missing nitrogen atom with 2 added hydrogen atoms near the interface of Si3N4 with the polar faces of GaN, 5.1 Å deep in a-Si3N4 on Ga-face GaN (0001), interface 1 by HSE06 (remark: one site in one model; the passivant doesn't stay bonded at the defect; includes a wider rearrangement of the stack; this method missed its lab check) → trap energy E_T − E_V for the +3/+2 transition, with respect to the GaN valence band 1.32 eV, trap energy E_T − E_V for the +2/+1 transition, with respect to the GaN valence band 1.86 eV
otherwise H-covered 2×1 surface of diamond(001), reaction H(g) + SiH3* → SiH2* + H2(g) (abstraction by a radical) at a surface C atom, co-adsorbed H on an adjacent C, slab supercell with 1.01 nm² surface area per side by RPBE//r²SCAN+rVV10 (remark: r2SCAN+rVV10 missed its lab check on barriers; no saddle was found) → energetic span of the reaction path, desorption included (largest rise from any state to a later one) 0.06 eV
the gas-phase silylation NiCl2 + SiHCl3 → Ni(SiCl3)Cl + HCl by r²SCAN-D4//ωB97X-D3(BJ) (ωB97X-V for some structures) (remark: not checked against measurements; the saddle lies below the separated products) → enthalpy of the singlet transition state relative to the separated reactants at 298 K 29.9 kJ mol⁻¹
GaN(10-10) surface with each top-layer Ga capped by one NH2 and each top-layer N by one H, band of the twist of NH2 bonded to Ga and Hf (mixed with the rock of NH2 bonded to Ga; one mode per cell) at the reacting site after the step N-H* + HfCl4 → N-HfCl3* + HCl, in-plane cell area of 1.0 nm² by rev-vdW-DF2 (remark: not checked against measurements; the product may have lower forms) → IR intensity per cell with the field normal to the surface 5.6 km/mol
HF-assisted H2O2 oxidation of the Si–H bond in Si(SiH3)F2-H in water (Si cluster model), 3 extra explicit H2O, preassociated etchant at 1 mol/L, multistep oxidation by ωB97M-V/C-PCM//B3LYP-D4 (remark: this method missed its lab check; the change with temperature is unreliable) → log10 of the per-bond transition state theory rate in s⁻¹ at 80 °C with 1 M preformed etchant complex -2.2
4H-SiC (P63mc), Sn atom occupying a C lattice site, 4H, hexagonal C site, charge state +2 by r²SCAN + T-matrix (remark: not checked against measurements; the defect's scattering is probably a little low; a charged defect's resonance can depend on the cell's size; rough, as its electronic state depends on the k-points) → lowest resonant phonon-scattering frequency, sharp or broad, from the scattering phase shifts 2.9 THz
ZrSiO4 (I41/amd), Al atom occupying a Si lattice site by DD-RSH-CAM (remark: the carriers may be the host's own; a charge may not be stable; this method missed its lab check) → (0/+) charge transition level above the VBM 1.40 eV, (0/+) charge transition level below the CBM 6.60 eV
Ta2C (P-3m1), Ga atom occupying a C lattice site, rich limits from the elemental reference phases or the onset of spontaneous vacancy formation, neglecting secondary compound phases by PBEsol on r²SCAN geometries (remark: not checked against measurements) → dissolution energy of Ga from bulk Ga (Ta-rich) 3.58 eV, dissolution energy of Ga from bulk Ga (C-rich) 5.58 eV
2×1 Si(001) surface (clean except at the reaction site), band of the Si-H stretch of SiH bonded to three Si (one mode per cell) at the reacting site before the step Br* + H* → HBr(g) (at the two atoms of one dimer (Si-Br and Si-H)), in-plane cell area of 2.4 nm² by rev-vdW-DF2 → avg. bond length (stretching bonds) 1.502 angstrom
F migration (inward) at ZrSi2(021) (Si termination), axes c < a < b, 1.6 F atoms/nm², from its most stable site up to 2.58 Å deep to that 2.58 to 5.16 Å deep by BEEF-vdW + harmonic transition-state theory on rescaled rev-vdW-DF2 geometries and vibrations (remark: not checked against measurements; the saddle leads to a state with a displaced host atom) → log10 k (k in s⁻¹) at 200 °C 4.4, log10 k (k in s⁻¹) at 300 °C 5.8, log10 k (k in s⁻¹) at 400 °C 6.9
gas-phase proton-transfer reaction MoO(CH3O)Cl3 + CH3OH → MoO(CH3O)2Cl2 + HCl by PW6B95-D3(BJ)//ωB97X-D3(BJ) (remark: the same calculation in ωB97M-V missed its lab check on activation energies) → enthalpy of the singlet transition state relative to the separated reactants at 298 K 0.3 kJ mol⁻¹
Si-O bond rupture in the Si(C6H5)(OH)2-OSiH3 model cluster by water in aqueous solution, representing a low-k film or a silane monolayer, extra explicit H2O: 3, medium: pure water, mechanism: associative by ωB97M-V/SMD//B3LYP-D4 (remark: this method missed its lab check; the change with temperature is unreliable) → largest free energy barrier at 80 °C measured from the reactants or any preceding minimum 98.2 kJ mol⁻¹, log10 of the Eyring rate constant per bond (s⁻¹) in pure water at 80 °C -1.7, largest free energy barrier at 160 °C measured from the reactants or any preceding minimum 114.0 kJ mol⁻¹, log10 of the Eyring rate constant per bond (s⁻¹) in pure water at 160 °C -0.8
Al(dmap)(CH3)2 adsorbed on Al-terminated NiAl(100), dmap: 1-dimethylamino-2-propoxide by detailed balance with unit sticking on rev-vdW-DF2 (remark: this method missed its lab check on binding energies; some starts fell apart, so it may be short-lived) → desorption rate constant at 200 °C, log10(k/s⁻¹) -3.7, desorption rate constant at 300 °C, log10(k/s⁻¹) 0.3, desorption rate constant at 400 °C, log10(k/s⁻¹) 3.1
rutile (TiO2), Zn atom occupying a Ti lattice site, net spin moment: 0 μB for charge 0, 1 μB for charge -1, metastable defect configuration for charge -1 by DD-r²SCAN (remark: one charge is never the lowest (negative U); depends on the cell's size; such values missed their lab check) → E_rel (q = -1, from the q = 0 geometry) 0.46 eV
gaseous In(allyl)2, name: bis(allyl)indium by G0W0@ωB97X-D3(BJ)//ωB97X-D3(BJ) (remark: not checked against measurements) → ionization energy of occupied level 13, counted from the highest, degenerate levels grouped 15.8 eV, ionization energy of occupied level 14, counted from the highest, degenerate levels grouped 18.3 eV, ionization energy of occupied level 15, counted from the highest, degenerate levels grouped 21.4 eV, ionization energy of occupied level 16, counted from the highest, degenerate levels grouped 23.8 eV, ionization energy of occupied level 17, counted from the highest, degenerate levels grouped 23.8 eV, ionization energy of occupied level 18, counted from the highest, degenerate levels grouped 24.7 eV
Ta2N (P-3m1), free-standing 0.49 nm thick (0001) film, 3 atomic layers, both faces Ta-terminated and cut 1.26 Å above the next N layer by PBEsol on rescaled r²SCAN geometries (remark: this method missed its lab check on elements' work functions) → workfunction ϕ 4.93 eV
carbon diffusion along the Σ5 (310)[001] symmetric tilt grain boundary in fcc copper by PBEsol (remark: the same calculation in r2SCAN missed its lab check) → carbon interstitial migration energy in the [001] direction 0.77 eV, carbon interstitial migration energy in the [1-30] direction 1.14 eV
Cl-doped amorphous Ga-Zn-O (one Cl_O, Ga:Zn = 5:1), averaged over sites by HSE06 (relaxed in HSE06) + transition-state theory with r²SCAN prefactors (remark: a learned potential made the glass; not checked against measurements; a lower hop is often missed; one hop doesn't show how mobile it is) → decimal logarithm of the per-second rate for Cl hopping to another site over the lowest barrier, charge +1, at 100 °C -9.3, decimal logarithm of the per-second rate for Cl hopping to another site over the lowest barrier, charge +1, at 250 °C -2.9, decimal logarithm of the per-second rate for Cl hopping to another site over the lowest barrier, charge +1, at 400 °C 0.6
P21/c monoclinic HfO2 with cation-site Y (3.12%) and anion-site H (1.56%), fully relaxed, single Hf31YO63H SQS by PBEsol (remark: not checked against measurements) → smallest pseudocubic lattice constant 5.108 angstrom, b_pc (a_pc ≤ b_pc ≤ c_pc) 5.178 angstrom, maximum pseudocubic lattice parameter 5.280 angstrom
rutile SnO2 (P42/mnm), Mo on Sn's site, in its lowest form at each charge by r²SCAN (remark: the supercell may bias an open shell's anisotropy; not checked against measurements) → minimum eigenvalue of the elastic dipole tensor P(q = +1), electron chemical potential at the VBM (positive for a defect that expands the host) -6.8 eV, intermediate principal value of the force dipole tensor (elastic dipole, positive for dilation of the crystal) in the +1 charge state, E_F at the valence band top -4.4 eV, largest principal value of the elastic dipole tensor in charge state +1 with the Fermi level at the VBM (positive for lattice expansion) -3.4 eV
isolated Zn adatom on a 1T-ZrS2 monolayer by r²SCAN+rVV10 (remark: this method missed its lab check on barriers; a lower route may have been missed; may depend on the cell and k-mesh) → adatom migration barrier for hopping in the most favorable direction 0.254 eV
InAs (space group F-43m) doped with 2.8×10²⁰ cm⁻³ Sn occupying 1.56% of the As sublattice, non-SOC calculation, ordered array of charge-neutral dopants, undoped r2SCAN+rVV10 cell parameters by LAK on r²SCAN geometries (remark: not checked against measurements; its carriers are neither clearly free nor bound; the valence band edge is ill-defined) → doping-induced shift of the lowest level of the split valence band edge (minority spin) -0.190 eV, host VBM character of the lowest VBM-derived minority-spin level 37 %, doping-induced energy shift of the second-lowest VBM sublevel, minority spin 0.189 eV, spectral weight of the second-lowest minority-spin level derived from the valence-band edge 62 %
elementary step Hf(CH3)2* → Hf(CH2)(CH3)* + H* on the Si-terminated (210) surface of HfSi (cell with b < c < a) by rev-vdW-DF2 → C-H bond length in the transition state (breaking bond) 1.75 angstrom, abs(ν_imag) at the TS, rigid slab 896 cm-1, q_Bader(ads) at the TS -0.28 e, ΔZPE‡ (forward) -0.15 eV
one W atom adsorbed on two Ta monolayers grown pseudomorphically on Mo(110) by PBEsol (remark: the same calculation in r2SCAN+rVV10 missed its lab check on metal adatoms; the added element's arrangement is assumed) → adatom adsorption energy, E_ads = E(slab+atom) − E(slab) − E(atom) -6.757 eV
monoclinic ZrO2 (P21/c), Pd atom occupying a Zr lattice site, charge -1, spin 1/2, about C1 symmetry, nucleus: Pd with 6 O at 1.97 to 2.25 Å, part of the defect and with the most spin by r²SCAN on HSE06 geometries → spin-up minus spin-down electron count in the atom's Voronoi cell 0.648 electrons
pristine β-Ga2O3(010), C atom (in C2H6Ga; bonded to 3 H and Ga; C-Ga 1.97 Å) of reacted GaMe3 (split into C2H6Ga (on O) and CH3 (on Ga)), coverage = 0.73/nm2 by r²SCAN ΔSCF on r²SCAN+rVV10 geometries (remark: its lab check passed, but had no case like this; the surface is metastable, as it has a lower form; other products may be lower) → C 1s core ionization energy (relative to the vacuum level of the surface with no adsorbate, calibrated using one experimental peak) 289.92 eV
gaseous Co(CO)2(NO)(thf), name: dicarbonyl(nitrosyl)(tetrahydrofuran)cobalt by ωB97X-D3(BJ) → C-Co-O bond angle (min.) 99 °, widest angle at cobalt between Co–C and Co–O bonds 101 °, N–Co–O angle 111 °
Au atom occupying an Ni site in amorphous Ni50Ta50, averaged over sites by r²SCAN (remark: this method missed its lab check; a learned potential made the glass; only 2 sites gave a value; sites were chosen for an easy hop of the host's atom) → activation energy of the vacancy hop relative to that of Ni itself (difference in barriers minus vacancy binding) -0.22 eV
O vacancy with added 2 H near the interface of SiO2 on Si(001) (model 2), a-SiO2 side of interface 1, d = 1.4 Å by HISS (remark: one site in one model; not checked against measurements) → −ΔE for the capture of 2 free H atoms, with q = 0 before and after capture 5.20 eV, E_bind (positive = bound) referenced to 2 H atoms in vacuum, E_F = E_V of Si 5.20 eV, E_b(2 H), free-atom reference, positive if bound, E_F = E_VBM + E_g/2 of Si 5.20 eV, binding energy vs. 2 free H atoms (bound if > 0), Fermi energy at the conduction-band minimum of Si 5.20 eV
low-k organosilicate glass (SiCOH) with a 1:3 CH3:Si ratio (Si30C10O55H30 supercell), reaction Si-O + HBr → Si-Br + H-O of one molecule with one Si-O bond, one 1.63 Å bond chosen for a low-energy final state, first coordination shell 3 O + 1 C around the attacked Si and 2 Si around the leaving O, whose bond angle is 151° by rev-vdW-DF2 on r²SCAN+rVV10 geometries (remark: the same calculation in r2SCAN+rVV10 missed its lab check on reaction energies; the glass is a bond-switching model) → energy of the product minus that of the free molecule plus the empty glass -0.31 eV
o-HfO2 (Pca21), As atom occupying an O lattice site, at the 4a Wyckoff position with 3 Hf + 1 O neighbours, average distance 2.21 Å by DD-RSH-CAM → nearest-neighbour As–O distance, charge state +7 1.79 angstrom, displacement of As from the lattice site in charge state +7 1.77 angstrom
Co(tmeda)Cl2 adsorbed on Co/Si-terminated CoSi2(110), tmeda: tetramethylethylenediamine by r²SCAN+rVV10//rev-vdW-DF2 (remark: the same calculation in rev-vdW-DF2 missed its lab check on binding energies; some starts fell apart, so it may be short-lived) → Gibbs free energy change on adsorption (harmonic) at 200 °C and 10 Pa -0.27 eV, Gibbs free energy change on adsorption (harmonic) at 300 °C and 10 Pa 0.06 eV, Gibbs free energy change on adsorption (harmonic) at 400 °C and 10 Pa 0.38 eV